Calculated properties

* VRuRhZn (space group F-43m): r2SCAN meta-GGA density of electronic states g(E) within roughly 0.2 eV on either side of the Fermi level 0.208 states/eV per atom, average vF 2.574 10⁵ m/s
* Co3Ru2 (space group C2/m): r2SCAN+rVV10 density of electronic states g(E) within roughly 0.2 eV on either side of the Fermi level 0.940 states/eV per atom, spin polarisation in the vicinity of the Fermi level -2.37 %, maximum local spin moment 2.001 μB
* LaMgSi2 (110) surface (space group I41/amd), t_film = 7.6 Å: r2SCAN meta-GGA (remark: doubtful) density of electronic states g(E) within roughly 0.2 eV on either side of the Fermi level 0.336 states/eV per atom
* Ru2Co5 (space group R-3m), (0001) surface, 14.2 Å film: r2SCAN+rVV10 density of electronic states g(E) within roughly 0.2 eV on either side of the Fermi level 0.970 states/eV per atom, spin polarisation in the vicinity of the Fermi level -17.67 %, maximum local spin moment 2.041 μB
* Ni2Ti3W (110) surface (space group P4/mmm), t_film = 6.6 Å: HSE06 hybrid DFT density of electronic states g(E) within roughly 0.2 eV on either side of the Fermi level 0.685 states/eV per atom
* AlMgPt2 (100) surface (space group I4/mmm), t_film = 4.1 Å: r2SCAN+rVV10 (remark: doubtful) density of electronic states g(E) within roughly 0.2 eV on either side of the Fermi level 0.482 states/eV per atom
* Al, (0001) film, about 14 Å thick: PBEsol+SOC (remark: doubtful) density of electronic states g(E) within roughly 0.2 eV on either side of the Fermi level 0.431 states/eV per atom
* CaLa2O2 (space group I4/mmm): r2SCAN meta-GGA density of electronic states g(E) within roughly 0.2 eV on either side of the Fermi level 0.825 states/eV per atom
* NiTe (space group R3m), sheet, 1 layer: HSE06+D3(BJ) density of electronic states g(E) within roughly 0.2 eV on either side of the Fermi level 0.638 states/eV per atom
* manganese disilicide (001) surface (space group I4/mmm), t_film = 14.6 Å: HSE06 hybrid DFT density of electronic states g(E) within roughly 0.2 eV on either side of the Fermi level 0.187 states/eV per atom, spin polarisation in the vicinity of the Fermi level -41.99 %, maximum local spin moment 2.811 μB
* HfNi2Te3 (space group C2/m), (001) surface, 7.1 Å film: r2SCAN meta-GGA density of electronic states g(E) within roughly 0.2 eV on either side of the Fermi level 0.794 states/eV per atom
* BaPdZn2 (space group Cmcm): GGA-PBEsol density of electronic states g(E) within roughly 0.2 eV on either side of the Fermi level 0.451 states/eV per atom
* HfTi2Te6 (space group P-31m): r2SCAN+D3(BJ) density of electronic states g(E) within roughly 0.2 eV on either side of the Fermi level 0.399 states/eV per atom
* Ba4CuZn (101) surface (space group P4/mmm), t_film = 11.5 Å: r2SCAN+rVV10+SOC density of electronic states g(E) within roughly 0.2 eV on either side of the Fermi level 0.991 states/eV per atom
* HfN2Ti2 (space group Immm): r2SCAN meta-GGA density of electronic states g(E) within roughly 0.2 eV on either side of the Fermi level 0.388 states/eV per atom
* VMoP2 (space group P-3m1), (10-10) surface, 10.9 Å film: r2SCAN meta-GGA density of electronic states g(E) within roughly 0.2 eV on either side of the Fermi level 0.633 states/eV per atom
* AlHf8 (001) surface (space group I4/mmm), t_film = 6.4 Å: MS-PBEl density of electronic states g(E) within roughly 0.2 eV on either side of the Fermi level 1.067 states/eV per atom
* SnY2Zn (space group P21/m): GGA-PBEsol density of electronic states g(E) within roughly 0.2 eV on either side of the Fermi level 1.061 states/eV per atom, shear modulus (VRH average) 35.78 GPa, Young's modulus E in the Hill approximation 91.36 GPa, Poisson's ratio (Voigt–Reuss–Hill average) 0.277, speed of sound (longitudinal, polycrystalline) 4.379 km/s, vt (polycrystal) 2.433 km/s
* Mn3Ni (10-10) surface (space group P63/mmc), t_film = 8.5 Å: vdW-DF2 density of electronic states g(E) within roughly 0.2 eV on either side of the Fermi level 1.012 states/eV per atom
* Hf5InRu4 (110) surface (space group P4/mmm), t_film = 4.5 Å: r2SCAN meta-GGA (remark: doubtful) density of electronic states g(E) within roughly 0.2 eV on either side of the Fermi level 0.735 states/eV per atom
* B4TiZr (11-20) surface (space group P6/mmm), t_film = 7.7 Å: GGA-PBEsol density of electronic states g(E) within roughly 0.2 eV on either side of the Fermi level 0.471 states/eV per atom
* CuPtW (space group P4/nmm): BEEF-vdW density of electronic states g(E) within roughly 0.2 eV on either side of the Fermi level 0.433 states/eV per atom
* ThSi2-type YSi2 (space group I41/amd), (110) surface, 5.5 Å film: HSE06 hybrid DFT density of electronic states g(E) within roughly 0.2 eV on either side of the Fermi level 0.333 states/eV per atom
* Pd3Pt3Rh (10-11) surface (space group R-3), t_film = 11.4 Å: BEEF-vdW density of electronic states g(E) within roughly 0.2 eV on either side of the Fermi level 1.965 states/eV per atom
* Pd3Ta (space group P63/mmc): GGA-PBEsol density of electronic states g(E) within roughly 0.2 eV on either side of the Fermi level 0.479 states/eV per atom
* IrRh2, thin (001)-oriented layer, ≈11 Å thick, Ir → Pt substitution at the outermost Ir sites: HSE06 hybrid DFT density of electronic states g(E) within roughly 0.2 eV on either side of the Fermi level 0.900 states/eV per atom
* Cu3Pt2 (001) surface (space group P42/m), t_film = 7.6 Å: r2SCAN+SOC density of electronic states g(E) within roughly 0.2 eV on either side of the Fermi level 0.677 states/eV per atom
* gallium-III: DFT-LDA density of electronic states g(E) within roughly 0.2 eV on either side of the Fermi level 0.356 states/eV per atom, average vF 17.09 10⁵ m/s
* Ge4HfTi (010) surface (space group Amm2), t_film = 7.4 Å: r2SCAN meta-GGA density of electronic states g(E) within roughly 0.2 eV on either side of the Fermi level 0.635 states/eV per atom
* In2Rh2Sn (101) surface (space group P4/mbm), t_film = 11.4 Å: optPBE-vdW density of electronic states g(E) within roughly 0.2 eV on either side of the Fermi level 0.525 states/eV per atom
* Cu2Sc2Sn (100) surface (space group P4/mbm), t_film = 10.6 Å: GGA-PBEsol (remark: doubtful) density of electronic states g(E) within roughly 0.2 eV on either side of the Fermi level 0.777 states/eV per atom
* Ti2MoPd (space group Fm-3m), (110) surface, 6.6 Å film: EV93 density of electronic states g(E) within roughly 0.2 eV on either side of the Fermi level 0.962 states/eV per atom